First-principles data

Calculations on an intermediate of the gas-phase ligand exchange Ir(acac)(CO)2 + SiH(CH3)3 → IrH(CO)2 + Si(CH3)3(OC(CH3)(CHC(CH3)(O))) (singlet, whose only reacting bonds are the old Ir-O and the new Ir-H; acac: acetylacetonate) with ωB97X-D3(BJ) yield an entropy at 298 K and 1 bar relative to the separated reactants of -164.1 J/(mol K), a Ir-Si distance (additional bond between the two reactants) of 2.37 Å, a Ir-Si Mayer bond order (additional bond between the two reactants) of 0.86 and a total Hirshfeld charge on the first reactant's atoms of 0.09 e.
With ωB97X-D3(BJ), we obtain for the precursor complex in the gas-phase formation of Si(OSiH3)3(OOSiCl2(CH2CH2CH3)) and HCl from SiCl3(CH2CH2CH3) and Si(OOH)(OSiH3)3 (singlet; second reactant: a molecular model of a hydroperoxide; surface modeled: silica) an entropy at 298 K and 1 bar relative to the separated reactants of -186.6 J/(mol K) and a total Hirshfeld charge on the first reactant's atoms of 0.05 e.
Calculations on the pre-reactive complex of the abstraction WF6 + H → WF5 + HF in the gas phase (doublet) with ωB97X-D3(BJ) yield an entropy at 298 K and 1 bar relative to the separated reactants of -38.6 J/(mol K), a total Hirshfeld charge on the first reactant's atoms of -0.01 e and a net spin population on the first reactant's atoms of 0.01.
Calculations on the reactant-side complex (gas-phase protolysis, TaF5 + H2O2 → Ta(OOH)F4 + HF) (singlet) with ωB97X-D3(BJ) yield an entropy at 298 K and 1 bar relative to the separated reactants of -151.1 J/(mol K) and a total Hirshfeld charge on the first reactant's atoms of -0.20 e.
Calculations on the product complex of the gas-phase ligand exchange Co(CH2CHCH2)(CO)3 + SiH2Cl2 → CoCl(CO)3 + SiH2ClCH2CHCH2 (singlet) with ωB97X-D3(BJ) yield an entropy at 298 K and 1 bar relative to the separated reactants of -173.0 J/(mol K) and a total Hirshfeld charge on the first reactant's atoms of 0.22 e.
With ωB97X-D3(BJ), we obtain for the pre-reactive complex of the abstraction TiBr4 + H → TiBr3 + HBr in the gas phase (doublet) an entropy at 298 K and 1 bar relative to the separated reactants of -55.6 J/(mol K), a total Hirshfeld charge on the first reactant's atoms of -0.02 e and a net spin population on the first reactant's atoms of 0.04.
With ωB97X-D3(BJ), we obtain for the reactant complex of the gas-phase oxidative addition Ir(MeCp) + NH3 → IrH(MeCp)(NH2) (triplet) an entropy at 298 K and 1 bar relative to the separated reactants of -139.6 J/(mol K), a total Hirshfeld charge on the first reactant's atoms of -0.27 e and a net spin population on the first reactant's atoms of 1.92.
With ωB97X-D3(BJ), we obtain for the reactant complex (RC) for the insertion reaction CuI + SiH2 → Cu(SiH2I) in the gas phase (singlet) an entropy at 298 K and 1 bar relative to the separated reactants of -137.7 J/(mol K) and a total Hirshfeld charge on the first reactant's atoms of -0.20 e.
With ωB97X-D3(BJ), we obtain for the reactant complex of the gas-phase oxidative addition Mo(CH2CHCH2)Cp(CO) + NH3 → MoH(CH2CHCH2)(NH2)Cp(CO) (singlet) an entropy at 298 K and 1 bar relative to the separated reactants of -151.9 J/(mol K) and a total Hirshfeld charge on the first reactant's atoms of -0.23 e.
With ωB97X-D3(BJ), we obtain for the entrance-channel complex of the gas-phase TiCl4 + SiCl3 → TiCl3 + SiCl4 abstraction (doublet) an entropy at 298 K and 1 bar relative to the separated reactants of -164.6 J/(mol K), a Ti-Si distance (additional bond between the two reactants) of 2.85 Å, a Ti-Si Mayer bond order (additional bond between the two reactants) of 0.37, a total Hirshfeld charge on the first reactant's atoms of -0.06 e and a net spin population on the first reactant's atoms of 0.43.
Calculations on the reactant complex of the gas-phase oxidative addition Ru(dmbd)(CO)2 + CH3CH2I → Ru(C2H5)(dmbd)I(CO)2 (singlet; dmbd: 2,3-dimethylbutadiene) with ωB97X-D3(BJ) yield an entropy at 298 K and 1 bar relative to the separated reactants of -186.5 J/(mol K) and a total Hirshfeld charge on the first reactant's atoms of -0.20 e.
With ωB97X-D3(BJ), we obtain for the reactant complex of the gas-phase oxidative addition Ir(C2H4)Cp + HI → IrH(C2H4)CpI (singlet) an entropy at 298 K and 1 bar relative to the separated reactants of -145.0 J/(mol K) and a total Hirshfeld charge on the first reactant's atoms of -0.20 e.
With ωB97X-D3(BJ), we obtain for an intermediate of the gas-phase ligand exchange Ru(CH3)Cp(CO)2 + AlH3 → RuH(CH3)(CO)2 + AlH2Cp (singlet, with both the old and the new bonds) an entropy at 298 K and 1 bar relative to the separated reactants of -146.8 J/(mol K), a Ru-Al distance (additional bond between the two reactants) of 2.44 Å, a Ru-Al Mayer bond order (additional bond between the two reactants) of 0.55, a Ru-H distance (additional bond between the two reactants) of 1.75 Å, a Ru-H Mayer bond order (additional bond between the two reactants) of 0.41 and a total Hirshfeld charge on the first reactant's atoms of -0.04 e.
Calculations on the product complex for the gas-phase ligand-exchange reaction RhCl3 + Al(C2H5)3 → Rh(C2H5)Cl2 + Al(C2H5)2Cl (singlet) with ωB97X-D3(BJ) (remark: a ground state's spin is unsure) yield an entropy at 298 K and 1 bar relative to the separated reactants of -209.7 J/(mol K).
With ωB97X-D3(BJ), we obtain for the pre-reactive complex of the abstraction Zn(C2H5)2 + H → Zn(CH3CH)(C2H5) + H2 in the gas phase (doublet) an entropy at 298 K and 1 bar relative to the separated reactants of -79.6 J/(mol K), a Zn-H distance (additional bond between the two reactants) of 1.55 Å, a Zn-H Mayer bond order (additional bond between the two reactants) of 0.94, a total Hirshfeld charge on the first reactant's atoms of 0.19 e and a net spin population on the first reactant's atoms of 0.98.
With ωB97X-D3(BJ), we obtain for the reactant complex (RC) for gas-phase formation of MoO(OSi(OSiH3)3)(CH3)Br2 from MoO2Br2 and Si(CH3)(OSiH3)3 (singlet; second reactant: a molecular model of a methyl; surface modeled: a low-k organosilicate) an entropy at 298 K and 1 bar relative to the separated reactants of -191.1 J/(mol K), a Mo-O distance (additional bond between the two reactants) of 2.40 Å, a Mo-O Mayer bond order (additional bond between the two reactants) of 0.18 and a total Hirshfeld charge on the first reactant's atoms of 0.00 e.
Calculations on the product complex of the gas-phase protolysis Ir(MeCp)(cod) + HI → Ir(cod)I + MeCpH (singlet; MeCpH: 1-methylcyclopentadiene, cod: 1,5-cyclooctadiene) with ωB97X-D3(BJ) yield an entropy at 298 K and 1 bar relative to the separated reactants of -165.3 J/(mol K) and a total Hirshfeld charge on the first reactant's atoms of 0.21 e.
With ωB97X-D3(BJ), we obtain for the reactant complex of the gas-phase abstraction Ir(EtCp)(cod) + CH3 → Ir(cyclo[CH2CH2CHCHCH2CHCHCH])(EtCp) + CH4 (doublet; cod: 1,5-cyclooctadiene) an entropy at 298 K and 1 bar relative to the separated reactants of -100.9 J/(mol K), a total Hirshfeld charge on the first reactant's atoms of 0.00 e and a net spin population on the first reactant's atoms of 0.02.
With ωB97X-D3(BJ), we obtain for the reactant complex of the gas-phase insertion MoH2Cp2 + SiF2 → MoH(SiHF2)Cp2 (singlet) an entropy at 298 K and 1 bar relative to the separated reactants of -153.4 J/(mol K) and a total Hirshfeld charge on the first reactant's atoms of 0.29 e.
Calculations on an intermediate of the gas-phase ligand exchange CoCp2 + AlH3 → CoHCp + AlH2Cp (doublet, with both the old and the new bonds) with ωB97X-D3(BJ) yield an entropy at 298 K and 1 bar relative to the separated reactants of -145.9 J/(mol K), a Co-Al distance (additional bond between the two reactants) of 2.57 Å, a Co-Al Mayer bond order (additional bond between the two reactants) of 0.32, a total Hirshfeld charge on the first reactant's atoms of 0.14 e and a net spin population on the first reactant's atoms of 1.01.
Calculations on an intermediate (INT) between the reactants MoOF4 + BH3 and the addition product MoH(BH2O)F4 in the gas phase (singlet, with both the old and the new bonds) with ωB97X-D3(BJ) yield an entropy at 298 K and 1 bar relative to the separated reactants of -143.4 J/(mol K), a Mo-B distance (additional bond between the two reactants) of 2.44 Å, a Mo-B Mayer bond order (additional bond between the two reactants) of 0.28 and a total Hirshfeld charge on the first reactant's atoms of 0.12 e.
Calculations on the reactant complex of the gas-phase oxidative addition Mo(CH2CHCH2)Cp(CO) + Si2H6 → Mo(CH2CHCH2)(SiH3)2Cp(CO) (singlet) with ωB97X-D3(BJ) yield an entropy at 298 K and 1 bar relative to the separated reactants of -176.0 J/(mol K), a Mo-H distance (additional bond between the two reactants) of 1.70 Å, a Mo-H Mayer bond order (additional bond between the two reactants) of 0.56, a C-Si distance (additional bond between the two reactants) of 2.57 Å, a C-Si Mayer bond order (additional bond between the two reactants) of 0.15 and a total Hirshfeld charge on the first reactant's atoms of 0.20 e.
Calculations on the reactant complex of the gas-phase reaction MoOCl4 + Si(OCH3)(OSiH3)3 → MoO(OSi(OSiH3)3)Cl3 + CH3Cl (singlet; second reactant: a molecular model of a methoxy group; surface modeled: silica) with ωB97X-D3(BJ) yield an entropy at 298 K and 1 bar relative to the separated reactants of -212.7 J/(mol K) and a total Hirshfeld charge on the first reactant's atoms of 0.05 e.
With ωB97X-D3(BJ), we obtain for the reactant complex of the gas-phase protolysis RhCl(CO)2 + (CH3)3CNH2 → Rh((CH3)3CNH)(CO)2 + HCl (singlet) an entropy at 298 K and 1 bar relative to the separated reactants of -184.0 J/(mol K) and a total Hirshfeld charge on the first reactant's atoms of -0.24 e.